First-principles data

1. hexagonal CuSc2GeN4 [P-6m2, no. 187], (11-20) slab, 8.5 Å film: GGA-PBE DOS within ~0.2 eV of EF 0.132 states/eV per atom
2. rock-salt HfC [Fm-3m]: PW91 DOS within ~0.2 eV of EF 0.142 states/eV per atom
3. cubic GaAg2Li [Fm-3m, no. 225]: revPBE DOS within ~0.2 eV of EF 0.279 states/eV per atom, average Fermi velocity 11.92 10⁵ m/s
4. fcc La [Fm-3m], (001) surface, 15.3 Å film: GGA-PBEsol DOS within ~0.2 eV of EF 1.573 states/eV per atom